Compound & Symmetry & Theory & Volume [Å³/atom] \\
\hline
Y8AsP3S4 & R-3m & r2SCAN & 22.3 \\
Y2CuP & Amm2 & r2SCAN & 20.9 \\
EuAmO4 & R-3m & r2SCAN & 13.0 \\
PuPoO4 & I41/amd & r2SCAN & 13.3 \\
WC-type CrC & P-6m2 & r2SCAN & 8.2 \\
CuNiMnTe3 & P21/m & r2SCAN+rVV10 & 22.8 \\
Sn2AsP & Amm2 & r2SCAN & 23.7 \\
Tb3Cu3Sb4 & I-43d & r2SCAN & 21.9 \\
Fe4ZnGaC2 & P-6m2 & r2SCAN & 10.5 \\
Mg6Rh & Cmcm & r2SCAN & 20.3 \\
K3La2NdO6 & C2/m & r2SCAN & 18.3 \\
K3NbO(PO4)2 & P21/c & r2SCAN & 15.0 \\